When NbSSe (space group P-3m1, #164) (P-3m1 chemical order, 10% hetero-pairs) is calculated with PBE (remark: doubtful: it includes the strain energy of another functional's geometry), the total energy minus that of the P-6m2 configuration in which 30% of pairs are unlike is -9.449 meV per atom.